compound	system	functional	remark	result
hydroxylated m-HfO2(-111) (2.3 terminal OH/nm², 2.3 bridging OH/nm²)	reaction O-H* + HfCl4 → O-HfCl3* + HCl at a full inhibitor layer of aniline (bound by aniline + OH* → C6H6N* + H2O; 4.6 per nm²), less one molecule per cell,, in-plane cell area 1.31 nm², pressure of the gas 10 Pa	transition-state theory on ωB97M-V//r2SCAN+rVV10	not checked against measurements; with estimated vibrations	base-10 logarithm of the unimolecular rate constant from the adsorbed state in s⁻¹ at 250 °C 6.2
clean Cu(111) surface	reaction Mo(C6H6)2 → Mo(C6H6)* + C6H6*, in-plane cell area 0.88 nm², pressure of the gas 10 Pa	transition-state theory on rev-vdW-DF2//r2SCAN+rVV10	this method missed its lab check on sticking probabilities; a lower path may exist; crowded by its periodic images; with estimated vibrations	base-10 logarithm of the unimolecular rate constant from the adsorbed state in s⁻¹ at 250 °C -3.5
amorphous SiO2 at 4.1 OH·nm⁻² bearing the O-Co(CO)2* species left when CoCp(CO)2 reacts with O-H* and gives off C5H6	reaction Co(CO)2* + H2 → CoH(CO)2* + H* (with that H on an atom that held the fragment), in-plane cell area 1.45 nm², pressure of the gas 10 Pa	transition-state theory on rev-vdW-DF2//r2SCAN+rVV10	not checked against measurements; a higher saddle may lie on the way; a lower path may exist; one patch of a glass that a learned potential made; other bonds change too; the precursor's own reaction is doubtful; the slab has a lower form; with estimated vibrations	base-10 logarithm of the unimolecular rate constant from the adsorbed state in s⁻¹ at 250 °C 4.2
Co(0001) slab carrying a complete H adlayer in the fcc hollows	reaction MoO2Cl2 → MoOCl2* + O*, in-plane cell area 0.84 nm², pressure of the gas 10 Pa	transition-state theory on optB88-vdW//r2SCAN+rVV10	r2SCAN+rVV10 missed its lab check on sticking probabilities; another reaction may be faster; from a constrained structure, not a true saddle; with estimated vibrations	base-10 logarithm of the unimolecular rate constant from the adsorbed state in s⁻¹ at 250 °C -13.3
distorted bare cubic TaN(100) surface	reaction SiMe2(NMe2)2 → C6H17N2Si* + H* (by C-H scission, with the H going to the surface's N; SiMe2(NMe2)2 = bis(dimethylamino)dimethylsilane), in-plane cell area 1.54 nm², pressure of the gas 10 Pa	transition-state theory on rev-vdW-DF2//r2SCAN+rVV10	this method missed its lab check on sticking probabilities; a structure isn't fully relaxed; its electronic state is in doubt; the ideal slab's distortion is peculiar to this cell; with estimated vibrations	base-10 logarithm of the unimolecular rate constant from the adsorbed state in s⁻¹ at 250 °C 5.9
clean W(110) surface	reaction HfCp(NMe2)3 → Hf(C5H5)(NMe2)2* + NMe2* (HfCp(NMe2)3 = (cyclopentadienyl)tris(dimethylamido)hafnium) at a full inhibitor layer of hexanethiol (bound by HexSH → C6H13S* + ½ H2; 6.1 per nm²), in-plane cell area 1.48 nm², pressure of the gas 10 Pa	transition-state theory on rev-vdW-DF2//r2SCAN+rVV10	not checked against measurements; a structure isn't fully relaxed; a surface atom is drawn up, over an unknown barrier; from a constrained structure, not a true saddle; with estimated vibrations	base-10 logarithm of the unimolecular rate constant from the adsorbed state in s⁻¹ at 250 °C -93.4
amorphous Si2N2O with 1.7 NH2, 3.4 OH and 3.4 NH per nm²	reaction O-H* + Ru(dmbd)(CO)3 → O-Ru(CO)3(dmbd·H)* (Ru(dmbd)(CO)3 = tricarbonyl(2,3-dimethylbutadiene)ruthenium), 1.18 nm² cell, gas at 10 Pa	transition-state theory on rev-vdW-DF2//r2SCAN+rVV10	this method missed its lab check on sticking probabilities; its edge-sharing tetrahedra may be unusually reactive; one patch of a glass that a learned potential made; the slab has a lower form; with estimated vibrations	base-10 logarithm of the unimolecular rate constant from the adsorbed state in s⁻¹ at 250 °C -6.8
clean Mo(110) surface	reaction MoF6 → MoF4* + F* + F* at a full inhibitor layer of ethanol (bound by EtOH → C2H5O* + ½ H2; 5.9 per nm²), less one molecule per cell,, in-plane cell area 1.54 nm², pressure of the gas 10 Pa	transition-state theory on optB88-vdW//r2SCAN+rVV10	not checked against measurements; the inhibitors move aside, over an unknown barrier; the reference layer relaxed to a lower form; with estimated vibrations	base-10 logarithm of the unimolecular rate constant from the adsorbed state in s⁻¹ at 400 °C 6.2
bare Ru(0001)	reaction Ru(tmm)(CO)3 → C7H5O3Ru* + H* (by C-H scission; Ru(tmm)(CO)3 = tricarbonyl(trimethylenemethane)ruthenium) at a full inhibitor layer of 1-octanethiol (bound by OctSH → C8H17S* + ½ H2; 5.7 per nm²), less one molecule per cell,, 1.57 nm² cell, gas at 10 Pa	transition-state theory on rev-vdW-DF2//r2SCAN+rVV10	not checked against measurements; a higher saddle may lie on the way; from a constrained structure, not a true saddle; the inhibitors move aside, over an unknown barrier; the reference layer relaxed to a lower form; the top may be a constrained point on the way into the layer; with estimated vibrations	base-10 logarithm of the unimolecular rate constant from the adsorbed state in s⁻¹ at 250 °C -3.4
clean TiC(100)	reaction Ru(tmm)(CO)3 → Ru(tmm)(CO)2* + CO* (Ru(tmm)(CO)3 = tricarbonyl(trimethylenemethane)ruthenium), in-plane cell area 1.21 nm², pressure of the gas 10 Pa	transition-state theory on rev-vdW-DF2//r2SCAN+rVV10	this method missed its lab check on sticking probabilities; a lower, reacted state exists	base-10 logarithm of the unimolecular rate constant from the adsorbed state in s⁻¹ at 250 °C 6.3
wz-CoO(0001) with 5.7 bridging OH nm⁻², as a model of the native oxide on cobalt	reaction [C6H6N]* + Ru(tmm)(CO)3 → [C6H6N]Ru(tmm)(CO)2* + CO (Ru(tmm)(CO)3 = tricarbonyl(trimethylenemethane)ruthenium) at a full inhibitor layer of aniline (bound by aniline + OH* → C6H6N* + H2O; 3.6 per nm²), less one molecule per cell,, in-plane cell area 1.40 nm², pressure of the gas 10 Pa	transition-state theory on optB88-vdW//r2SCAN+rVV10	not checked against measurements; a higher saddle may lie on the way; from a constrained structure, not a true saddle; the constraint may raise the top; this method nearly closes the oxide's gap; with estimated vibrations	base-10 logarithm of the unimolecular rate constant from the adsorbed state in s⁻¹ at 250 °C -22.7
amorphous TiO2 with 4.1 OH/nm²	reaction O-[C3H9Si]* + TiCl4 → O-TiCl3* + [C3H9Si]Cl at a full inhibitor layer of (dimethylamino)trimethylsilane (bound by SiMe3(NMe2) + H* → SiC3H9* + C2H7N; 3.4 per nm²), less one molecule per cell,, in-plane cell area 1.46 nm², pressure of the gas 10 Pa	transition-state theory on optB88-vdW//r2SCAN+rVV10	not checked against measurements; one patch of a glass that a learned potential made; with estimated vibrations	base-10 logarithm of the unimolecular rate constant from the adsorbed state in s⁻¹ at 250 °C 1.0
amorphous Al2O3 with 7.2 OH per nm²	reaction O-H* + Si3H8 → O-SiH(SiH3)2* + H2, 1.11 nm² cell, gas at 10 Pa	transition-state theory on r2SCAN+rVV10	this method missed its lab check on sticking probabilities; a higher saddle may lie on the way; an unconfirmed saddle; an upper limit; from a constrained structure, not a true saddle; includes a surface proton's move; one patch of a glass that a learned potential made; other bonds change too; the slab has a lower form	base-10 logarithm of the unimolecular rate constant from the adsorbed state in s⁻¹ at 250 °C 1.5
hydroxylated h-La2O3(0001) with 10.0 OH nm⁻²	reaction O-H* + MoF6 → O-MoF5* + HF (with that O pulled off the surface in the product's settled form), in-plane cell area 1.20 nm², pressure of the gas 10 Pa	transition-state theory on HSE06-D3(BJ)//r2SCAN+rVV10	r2SCAN+rVV10 missed its lab check on sticking probabilities; a higher saddle may lie on the way; an unconfirmed saddle; an upper limit; includes a surface proton's move; the slab has a lower form; the surface has many forms, and lower ones may exist	base-10 logarithm of the unimolecular rate constant from the adsorbed state in s⁻¹ at 250 °C -6.6
clean NiAl(110)	reaction MoO2Cl2 → MoOCl2* + O* at a full inhibitor layer of butanethiol (bound by BuSH → C4H9S* + ½ H2; 6.5 per nm²), in-plane cell area 0.92 nm², pressure of the gas 10 Pa	transition-state theory on rev-vdW-DF2//r2SCAN+rVV10	not checked against measurements; from a constrained structure, not a true saddle; includes a rearrangement of the surface; the inhibitors move aside, over an unknown barrier; the top may be a constrained point on the way into the layer; with estimated vibrations	base-10 logarithm of the unimolecular rate constant from the adsorbed state in s⁻¹ at 400 °C -2.3
Si0.5Ge0.5(100)-(2×1), with one Cl on each dimer atom	reaction Si3H8 → SiH(SiH3)2* + H*, 1.22 nm² cell, gas at 10 Pa	transition-state theory on HSE06-D3(BJ)//r2SCAN+rVV10	r2SCAN+rVV10 missed its lab check on sticking probabilities; one random arrangement of the alloy; with estimated vibrations	base-10 logarithm of the unimolecular rate constant from the adsorbed state in s⁻¹ at 250 °C -4.4
Ge(100) (2×1) reconstructed surface with every dimer atom capped by one H	reaction Ge-H* + MoCl5 → Ge-Cl* + MoHCl4, in-plane cell area 1.28 nm², pressure of the gas 10 Pa	transition-state theory on rev-vdW-DF2//r2SCAN+rVV10	this method missed its lab check on sticking probabilities; a lower path may exist; an electron probably moves on adsorption; with estimated vibrations	base-10 logarithm of the unimolecular rate constant from the adsorbed state in s⁻¹ at 250 °C 6.3
Cu2O(100) with 5.6 bridging OH per nm² (a model of copper's native oxide), carrying the product of Mo(cht)(CO)3 → Mo(cht)(CO)2* + CO	reaction Mo(cht)(CO)2* + H2 → Mo(cht)(CO)(H2)* + CO, 1.43 nm² cell, gas at 10 Pa	transition-state theory on rev-vdW-DF2//r2SCAN+rVV10	not checked against measurements; an unconfirmed saddle; the adsorbed and transition states count from slightly different forms of the surface; with estimated vibrations	base-10 logarithm of the unimolecular rate constant from the adsorbed state in s⁻¹ at 250 °C -1.0
NH2/NH-terminated amorphous Si3N4 (4.3 NH2/nm², 4.3 NH/nm²)	reaction [C7H5O2]* + Hf(NMe2)4 → NMe2* + [C7H5O2]Hf(NMe2)3 (Hf(NMe2)4 = tetrakis(dimethylamido)hafnium) at a full inhibitor layer of benzoic acid (bound by PhCOOH + NH2* → C7H5O2* + NH3; 4.3 per nm²), in-plane cell area 1.16 nm², pressure of the gas 10 Pa	transition-state theory on rev-vdW-DF2//r2SCAN+rVV10	not checked against measurements; from a constrained structure, not a true saddle; its edge-sharing tetrahedra may be unusually reactive; one patch of a glass that a learned potential made; the slab has a lower form; with estimated vibrations	base-10 logarithm of the unimolecular rate constant from the adsorbed state in s⁻¹ at 250 °C -87.4
bare TiN(100)	reaction [C5H7O2]* + Mo(cht)(CO)3 → [C5H7O2]Mo(cht)(CO)2* + CO (Mo(cht)(CO)3 = tricarbonyl(cycloheptatriene)molybdenum) at a full inhibitor layer of acetylacetone (enol) (bound by Hacac → C5H7O2* + ½ H2; 3.4 per nm²), 1.78 nm² cell, gas at 10 Pa	transition-state theory on optB88-vdW//r2SCAN+rVV10	not checked against measurements; from a constrained structure, not a true saddle; its electronic state is in doubt; with estimated vibrations	base-10 logarithm of the unimolecular rate constant from the adsorbed state in s⁻¹ at 250 °C -39.9
4H-SiC(0001), with one OH on each top Si atom	reaction O-H* + Ru(PhEt)(Et-chd) → O-Ru(Et-chd)(PhEt·H)* (Ru(PhEt)(Et-chd) = (1-ethyl-1,4-cyclohexadiene)(ethylbenzene)ruthenium), 0.98 nm² cell, gas at 10 Pa	transition-state theory on HSE06-D3(BJ)//r2SCAN+rVV10	r2SCAN+rVV10 missed its lab check on sticking probabilities; a lower path may exist; crowded by its periodic images; on the hexagonally stacked one of this polytype's two terraces; with estimated vibrations	base-10 logarithm of the unimolecular rate constant from the adsorbed state in s⁻¹ at 250 °C -10.4
(0001) facet of wurtzite-type ZnO bearing 5.6 bridging hydroxyl (OH) groups per square nanometer	reaction MoCl5 → MoCl4* + Cl* at a full inhibitor layer of aniline (bound by aniline + OH* → C6H6N* + H2O; 4.9 per nm²), in-plane cell area 1.44 nm², pressure of the gas 10 Pa	transition-state theory on HSE06-D3(BJ)//r2SCAN+rVV10	not checked against measurements; a structure isn't fully relaxed; from a constrained structure, not a true saddle; the adsorbed precursor is ionized, so this holds only at about one per cell; the polar slab has an unscreened field; with estimated vibrations	base-10 logarithm of the unimolecular rate constant from the adsorbed state in s⁻¹ at 400 °C -43.1
Si(100) (2×1) reconstructed surface with every dimer atom capped by one H	reaction Si-H* + Hf(OiPr)4 → Si-Hf(OiPr)3* + iPrOH (Hf(OiPr)4 = tetraisopropoxohafnium), in-plane cell area 2.36 nm², pressure of the gas 10 Pa	transition-state theory on rev-vdW-DF2//r2SCAN+rVV10	this method missed its lab check on sticking probabilities; with estimated vibrations	base-10 logarithm of the unimolecular rate constant from the adsorbed state in s⁻¹ at 250 °C 2.6